Calculations on orthorhombic tungsten(VI) oxide (WO3) in #46 with r2SCAN yield a mass per unit volume of 7.07 g/cm3, a decomposition energy (negative if stable) of 10 meV per atom and an atomization energy per atom of 6.41 eV atom⁻¹. Experiment gives WO3 (P21/c) a density of 7.16 g/cm³ (crystalline, approximate) and a cohesive energy of 2439.8 kJ/mol (atomisation enthalpy at 298 K).
Calculations on cubic Ra2LaSbO6 in #225 with r2SCAN yield a volume of 16.7 Å³/atom.
With r2SCAN, we obtain for tetragonal Pt3CdGa2 in #123 a volume of 15.7 Å³/atom.
Calculations on SiCH2Br2 in Cc with r2SCAN+rVV10 yield a volume of 20.4 Å³/atom.
Calculations on monoclinic MgAsS3 in #12 with HSE06 yield a calculated band gap of 3.21 eV.
Calculations on trigonal Nb3SBr7 in #156 with the Bethe-Salpeter equation (on r2SCAN's bands) yield a BSE binding energy of the lowest singlet exciton of 0.595 eV, an E(first non-dark singlet) − E(S_1) of 0.000 meV and a singlet–triplet exchange splitting of the lowest exciton of 402.0 meV.
Calculations on Y2PdTe6 in C2/m with r2SCAN+rVV10 yield an E_f of -0.89 eV atom⁻¹.
With optB86b-vdW, we obtain for NbO2Cl in Ama2 an E_f of -2.41 eV atom⁻¹.
Calculations on trigonal PbBiAs in #156 with r2SCAN, intrinsic part, bands filled at 300 K yield an intrinsic spin Hall conductivity calculated with r²SCAN of 768 ħ/e S/cm and an unconventional spin Hall conductivity (r²SCAN, spin polarisation along the spin flow) of 377 ħ/e S/cm.
With HSE06, we obtain for KAu(IO3)4 in P1 a calculated minimum direct energy gap of 3.64 eV.
With HSE06, we obtain for Cu3PoS3Cl in R3m a calculated minimum direct energy gap of 1.97 eV, a mass per unit volume of 5.25 g/cm3 and a decomposition energy (negative if stable) of -13 meV per atom.
Calculations on orthorhombic TaNiPt2 in #59 with r2SCAN+rVV10 yield a mass per unit volume of 18.24 g/cm3, a decomposition energy (negative if stable) of -71 meV per atom, an atomization energy per atom of 7.08 eV atom⁻¹ and a density of states at the Fermi energy of 0.47 per eV per atom.
Calculations on TlBiTi2O6 in R3m with HSE06 yield a calculated minimum direct energy gap of 2.22 eV and a calculated band gap including spin-orbit coupling of 2.03 eV.
Calculations on tetragonal Cs3Nb(O2)4 in #121 with r2SCAN yield a maximum thickness-extensional electromechanical coupling k_t² of 0.6 %, a piezoelectric charge coefficient d_33 along the direction of its maximum of 7.4 pC/N, a piezoelectric coefficient e_33 along the direction of its maximum of 0.13 C/m², a max. clamped-film piezoelectric constant e31,f of 0.29 C/m², a highest longitudinal piezoelectric g constant of 100.2 mV m/N and a maximum energy harvesting figure of merit e31,f²/ε of 1.0 GPa.
With r2SCAN, for the best-conducting or the mean polarisation, we obtain for tetragonal Lu4Se5 in #87 a lowest plasmon energy (best-conducting or mean polarization) of 1.81 eV.
Calculations on tetragonal Na3Li4Cu10 in #123 with r2SCAN yield a magnetic moment of 0.00 μ_B/atom.
With PBEsol, we obtain for Li3GaF6 in C2/m a calculated minimum direct energy gap of 6.47 eV.
With r2SCAN, averaged at 300 K, we obtain for trirutile zinc antimonate a mean hole effective mass m_h* of 1.63 mₑ.
With r2SCAN+rVV10, we obtain for monoclinic TlAuBr4 in #15 a calculated band gap of 1.40 eV.
Calculations on tetragonal CaNi2P2 in #139 with r2SCAN yield an electrical resistivity due to phonon scattering at 300 K in the direction of highest conductivity, calculated with r²SCAN of 9.62 micro-ohm cm, a maximum-to-minimum directional resistivity ratio from the r²SCAN functional of 1.91, a phonon contribution to the resistivity at 77 K (Ziman formula, r2SCAN meta-GGA) of 1.79 micro-ohm cm, a temperature coefficient of the phonon-limited resistivity at 300 K in r2SCAN of 0.38 % per K, a Drude relaxation time at 300 K (r2SCAN) of 15.7 fs and a plasma energy ħω_p (r2SCAN) of 4.70 eV.
With HSE06, we obtain for orthorhombic K2CuBr3 in #62 a calculated band gap of 3.73 eV.
With r2SCAN+rVV10, we obtain for rhombohedral K2Na2BeP2 in #166 a calculated Kane energy at the minimum direct band gap of 0.00 eV.
With r2SCAN, we obtain for NaLiF2 in P-4m2 a clamped-ion dielectric permittivity ε(∞) of 1.75.
With r2SCAN, of the electrons alone, at long wavelengths, we obtain for monoclinic Pb2HgO2I2 in #12 a Δn of 0.250 and an optical index n of 2.528.